1H-CaAlSi by RPBE + Boltzmann transport with electron-phonon scattering (remark: the same calculation in r2SCAN missed its lab check on Hall coefficients for a constant mean free path; the phonons aren't converged) -> ordinary weak-field Hall coefficient at 295 K (negative if electron-like) (field along a) 0.107 ×10⁻¹⁰ m³/C, ordinary weak-field Hall coefficient at 295 K (negative if electron-like) (field along c) -3.50 ×10⁻¹⁰ m³/C, ordinary weak-field Hall coefficient at 295 K (negative if electron-like) (averaged over directions) -1.10 ×10⁻¹⁰ m³/C, phonon-limited Hall mobility at 295 K (from the means over directions) 1.7 cm²/(V s)
Pd$_{3}$S (space group Cmcm, orthorhombic), relaxed using the r2SCAN functional, b the shortest axis and a the longest by LAK + Boltzmann transport with a constant mean free path (remark: the same calculation in r2SCAN missed its lab check; the mean Hall coefficient's sign depends on the scattering that is assumed; so anisotropic that a polycrystal's value can lie far from the mean) -> ordinary weak-field Hall coefficient at 295 K (negative if electron-like) (field along a) -9.73 ×10⁻¹⁰ m³/C, ordinary weak-field Hall coefficient at 295 K (negative if electron-like) (field along b) -2.43 ×10⁻¹⁰ m³/C, ordinary weak-field Hall coefficient at 295 K (negative if electron-like) (field along c) 3.54 ×10⁻¹⁰ m³/C, ordinary weak-field Hall coefficient at 295 K (negative if electron-like) (averaged over directions) -2.87 ×10⁻¹⁰ m³/C
CsCl-type LuPd by RPBE + Boltzmann transport with electron-phonon scattering (remark: the same calculation in r2SCAN missed its lab check on Hall coefficients for a constant mean free path) -> ordinary weak-field Hall coefficient at 295 K (negative if electron-like) -0.795 ×10⁻¹⁰ m³/C, phonon-limited Hall mobility at 295 K 10 cm²/(V s)
Y$_{5}$Ni$_{2}$Bi (space group I4/mcm, tetragonal), DFT-r2SCAN optimised crystal structure by r2SCAN + Boltzmann transport with a constant mean free path (remark: this method missed its lab check; the bands' parts of the mean Hall coefficient nearly cancel, so unequal scattering could change even its sign) -> ordinary weak-field Hall coefficient at 295 K (negative if electron-like) (field along a) 4.71 ×10⁻¹⁰ m³/C, ordinary weak-field Hall coefficient at 295 K (negative if electron-like) (field along c) -5.85 ×10⁻¹⁰ m³/C, ordinary weak-field Hall coefficient at 295 K (negative if electron-like) (averaged over directions) 1.19 ×10⁻¹⁰ m³/C
NbRh (space group P2/m, monoclinic), after r2SCAN structural relaxation, unit cell with b < a < c by PBEsol + Boltzmann transport with a constant mean free path (remark: the same calculation in r2SCAN missed its lab check; the lattice has imaginary phonons at 295 K in one or more functionals) -> ordinary weak-field Hall coefficient at 295 K (negative if electron-like) (averaged over directions) 0.570 ×10⁻¹⁰ m³/C
MgNi6Ge6 (space group P6/mmm), r2SCAN structure by r2SCAN + Boltzmann transport with a constant relaxation time (remark: this method missed its lab check on Hall coefficients for a constant mean free path; so anisotropic that a polycrystal's value can lie far from the mean) -> ordinary weak-field Hall coefficient at 295 K (negative if electron-like) (field along a) -2.42 ×10⁻¹⁰ m³/C, ordinary weak-field Hall coefficient at 295 K (negative if electron-like) (field along c) -4.43 ×10⁻¹⁰ m³/C, ordinary weak-field Hall coefficient at 295 K (negative if electron-like) (averaged over directions) -3.09 ×10⁻¹⁰ m³/C
Li$_{2}$AuSn (space group F-43m, cubic), DFT-r2SCAN optimised crystal structure by r2SCAN + Boltzmann transport with a constant relaxation time (remark: this method missed its lab check on Hall coefficients for a constant mean free path) -> ordinary weak-field Hall coefficient at 295 K (negative if electron-like) 2.22 ×10⁻¹⁰ m³/C
Y$_{2}$Ni$_{2}$In (space group P4/mbm, tetragonal), DFT-r2SCAN optimised crystal structure by LAK + Boltzmann transport with a constant mean free path (remark: the same calculation in r2SCAN missed its lab check; a component's sign depends on the scattering that is assumed) -> ordinary weak-field Hall coefficient at 295 K (negative if electron-like) (field along a) 0.651 ×10⁻¹⁰ m³/C, ordinary weak-field Hall coefficient at 295 K (negative if electron-like) (field along c) -2.78 ×10⁻¹⁰ m³/C, ordinary weak-field Hall coefficient at 295 K (negative if electron-like) (averaged over directions) -0.492 ×10⁻¹⁰ m³/C
Hf4Al3 (space group P6/mmm), r2SCAN structure by PBEsol + Boltzmann transport with a constant mean free path (remark: the same calculation in r2SCAN missed its lab check; the mean Hall coefficient's sign depends on the scattering that is assumed; so anisotropic that a polycrystal's value can lie far from the mean) -> ordinary weak-field Hall coefficient at 295 K (negative if electron-like) (field along a) 3.21 ×10⁻¹⁰ m³/C, ordinary weak-field Hall coefficient at 295 K (negative if electron-like) (field along c) -0.535 ×10⁻¹⁰ m³/C, ordinary weak-field Hall coefficient at 295 K (negative if electron-like) (averaged over directions) 1.96 ×10⁻¹⁰ m³/C
LiRh2Ge (space group Fm-3m) by RPBE + Boltzmann transport with electron-phonon scattering (remark: the same calculation in r2SCAN missed its lab check on Hall coefficients for a constant mean free path) -> ordinary weak-field Hall coefficient at 295 K (negative if electron-like) 3.02 ×10⁻¹⁰ m³/C, phonon-limited Hall mobility at 295 K 77 cm²/(V s)
NiPdSi (space group P-62m), r2SCAN structure by PBEsol + Boltzmann transport with a constant relaxation time (remark: the same calculation in r2SCAN missed its lab check on Hall coefficients for a constant mean free path; the mean Hall coefficient's sign depends on the scattering that is assumed) -> ordinary weak-field Hall coefficient at 295 K (negative if electron-like) (field along a) 3.06 ×10⁻¹⁰ m³/C, ordinary weak-field Hall coefficient at 295 K (negative if electron-like) (field along c) -9.85 ×10⁻¹⁰ m³/C, ordinary weak-field Hall coefficient at 295 K (negative if electron-like) (averaged over directions) -1.24 ×10⁻¹⁰ m³/C
Pt$_{5}$AlP (space group P4/mmm, tetragonal) by r2SCAN + Boltzmann transport with electron-phonon scattering (remark: this method missed its lab check on Hall coefficients for a constant mean free path) -> ordinary weak-field Hall coefficient at 295 K (negative if electron-like) (field along a) 10.7 ×10⁻¹⁰ m³/C, ordinary weak-field Hall coefficient at 295 K (negative if electron-like) (field along c) 9.14 ×10⁻¹⁰ m³/C, ordinary weak-field Hall coefficient at 295 K (negative if electron-like) (averaged over directions) 10.2 ×10⁻¹⁰ m³/C, phonon-limited Hall mobility at 295 K (from the means over directions) 49 cm²/(V s)